Calculated properties

compound  space group  system  method  remark  result
RuIr4(1 1 0)  I4/m  d_slab = 17.1 Å  DFT-PBEsol  -  near-Fermi-level density of states (DOS, window half-width ≈ 0.2 eV) 1.037 states/eV per atom
CrB-type ScSi(1 0 0)  -  d_slab = 4.0 Å  DFT-PBEsol  -  near-Fermi-level density of states (DOS, window half-width ≈ 0.2 eV) 0.724 states/eV per atom
Zr5Zn4Ga(1 1 0)  P4/mmm  d_slab = 4.4 Å  DFT-PBEsol  -  near-Fermi-level density of states (DOS, window half-width ≈ 0.2 eV) 1.294 states/eV per atom
BaLa4  I4/mmm  (101) surface, 7.3 Å film  DFT-HSE06  -  near-Fermi-level density of states (DOS, window half-width ≈ 0.2 eV) 1.350 states/eV per atom
Mg3AuAg2(1 1 0)  P4/mmm  d_slab = 9.3 Å  DFT (LDA)  doubtful  near-Fermi-level density of states (DOS, window half-width ≈ 0.2 eV) 0.305 states/eV per atom
Zr2RuPd(1 1 0)  P4/mmm  d_slab = 9.1 Å  DFT-PBEsol  -  near-Fermi-level density of states (DOS, window half-width ≈ 0.2 eV) 0.844 states/eV per atom
PtPd5  P-6m2  -  TM  -  near-Fermi-level density of states (DOS, window half-width ≈ 0.2 eV) 2.213 states/eV per atom
Cu2ZnAl2(1 0 0)  Pmmn  d_slab = 8.1 Å  HISS  -  near-Fermi-level density of states (DOS, window half-width ≈ 0.2 eV) 0.283 states/eV per atom
TaV3Ga2C2  P3m1  -  DFT-r2SCAN  -  near-Fermi-level density of states (DOS, window half-width ≈ 0.2 eV) 0.544 states/eV per atom
Ba2AgAuAs2  P-6m2  -  DFT (LDA)  -  near-Fermi-level density of states (DOS, window half-width ≈ 0.2 eV) 0.053 states/eV per atom
UHg2  P6/mmm  -  DFT-HSE06  -  near-Fermi-level density of states (DOS, window half-width ≈ 0.2 eV) 0.330 states/eV per atom; spin polarization near E_F 4.94 %; max. atomic spin moment m_s 2.723 Bohr magnetons
AgIn  P6/mmm  -  r²SCAN-L  -  near-Fermi-level density of states (DOS, window half-width ≈ 0.2 eV) 0.386 states/eV per atom